{"compound": "a single Cu adatom at a B step (with a triangular microfacet) of Os(0001)", "method": "PBEsol", "remark": "the same calculation in r2SCAN+rVV10 missed its lab check on metal adatoms", "adsorption energy at the step's foot, from the free atom (negative if bound) [eV]": -4.268}
{"compound": "stepped Pt(100) surface with a single Ti adatom at a close-packed step", "method": "PBEsol", "remark": "the same calculation in r2SCAN+rVV10 missed its lab check on metal adatoms; the adatom is metastable, as it's lower once it enters or rearranges the surface", "adsorption energy at the step's foot, from the free atom (negative if bound) [eV]": -8.627}
{"compound": "single Pt adatom at a type-A step edge (square microfacet) of Cu(111)", "method": "r2SCAN+rVV10", "remark": "this method missed its lab check on metal adatoms; the adatom is metastable, as it's lower once it enters or rearranges the surface", "adsorption energy at the step's foot, from the free atom (negative if bound) [eV]": -5.945}
{"compound": "stepped Ta(110) surface with a single Co adatom at a close-packed step", "method": "RPBE", "remark": "the same calculation in r2SCAN+rVV10 missed its lab check on metal adatoms; functionals disagree on its spin", "adsorption energy at the step's foot, from the free atom (negative if bound) [eV]": -4.753}
{"compound": "stepped Au(100) surface with a single Al adatom at a close-packed step", "method": "r2SCAN+rVV10", "remark": "this method missed its lab check on metal adatoms", "adsorption energy at the step's foot, from the free atom (negative if bound) [eV]": -4.595}
{"compound": "single Zr adatom at a type-A step edge (square microfacet) of Co(0001)", "method": "r2SCAN+rVV10", "remark": "this method missed its lab check on metal adatoms", "adsorption energy at the step's foot, from the free atom (negative if bound) [eV]": -6.601}
{"compound": "single Al adatom at a type-A step edge (square microfacet) of Rh(111)", "method": "PBEsol", "remark": "the same calculation in r2SCAN+rVV10 missed its lab check on metal adatoms", "adsorption energy at the step's foot, from the free atom (negative if bound) [eV]": -5.977}
{"compound": "single W adatom at a type-A step edge (square microfacet) of Re(0001)", "method": "PBEsol", "remark": "the same calculation in r2SCAN+rVV10 missed its lab check on metal adatoms", "adsorption energy at the step's foot, from the free atom (negative if bound) [eV]": -8.720}
{"compound": "single Al adatom at an Bi-substituted A-type step of Al(111), with every second edge atom replaced by Bi", "method": "RPBE", "remark": "the same calculation in r2SCAN+rVV10 missed its lab check on metal adatoms; the adatom is metastable, as it's lower once it enters or rearranges the surface; the added element's arrangement is assumed", "adsorption energy at the step's foot, from the free atom (negative if bound) [eV]": -2.850}
{"compound": "a single Bi adatom at a B step (with a triangular microfacet) of Ru(0001)", "method": "PBEsol", "remark": "the same calculation in r2SCAN+rVV10 missed its lab check on metal adatoms", "adsorption energy at the step's foot, from the free atom (negative if bound) [eV]": -5.174}
{"compound": "isolated Pd adatom at the B-type step (triangular microfacet) on Ir(111)", "method": "r2SCAN+rVV10", "remark": "this method missed its lab check on metal adatoms; the program warned about an electronic state", "adsorption energy at the step's foot, from the free atom (negative if bound) [eV]": -4.771}
{"compound": "single Mg adatom at a type-A step edge (square microfacet) of Hf(0001)", "method": "r2SCAN+rVV10", "remark": "this method missed its lab check on metal adatoms; the program warned about an electronic state; the slab's magnetism may be an artefact", "adsorption energy at the step's foot, from the free atom (negative if bound) [eV]": -2.548}